| Formula | Case | Method | Remark | Transition level above valence band of amorphous In2O3 (+1/0) [eV] |
|---|---|---|---|---|
| In-site Cu near the a-HfO<sub>2</sub>/a-In<sub>2</sub>O<sub>3</sub> interface | at a depth of 3.2 Å in amorphous In<sub>2</sub>O<sub>3</sub> from interface 1 | HSE06 | one site in one model; a metastable level; the glass itself may hold the carrier; includes a wider rearrangement of the stack; involves a charge at which the stack's own anions bond to each other | 1.51 |